crystal; space group; theory; avg. NN distance at the Ta site (4 neighbors) [Å]
monoclinic magnesium tantalum oxide Mg₂Ta₂O₇; C2/m; DFT (r2SCAN); 1.873
TaSi4C5; Cm; DFT-PBEsol; 2.302